DFT results

a Ge dangling bond (backed by two Ge and one O) near the interface of SiO2 on Ge(001), 0.6 Å into the Ge from interface 1, Fermi level at the VBM of Ge, against H2 molecules
functional: r2SCAN
remark: one site in one model; not checked against measurements
formation energy from the H-passivated site (charge +1): 0.97 eV
formation energy from the H-passivated site (charge 0): 0.83 eV
formation energy from the H-passivated site (charge -1): 0.64 eV

undercoordinated In with one dangling bond, two bonds to P and one to O near the interface of HfO2-capped, In-terminated InP(001), 1.0 Å into the InP from interface 2, the lower cation-terminated (001) face of InP against HfO2, Fermi level at the VBM of InP, against H2 molecules
functional: HISS
remark: one site in one model; not checked against measurements
formation energy from the H-passivated site (charge +1): -1.90 eV

a Ge dangling bond (backed by three Ge) near the interface of GeO2 on Ge(110), 0.7 Å into the Ge from interface 2, Fermi level at the VBM of Ge, against H2 molecules
functional: r2SCAN
remark: one site in one model; not checked against measurements
formation energy from the H-passivated site (charge +1): 1.10 eV
formation energy from the H-passivated site (charge 0): 0.71 eV
formation energy from the H-passivated site (charge -1): 0.67 eV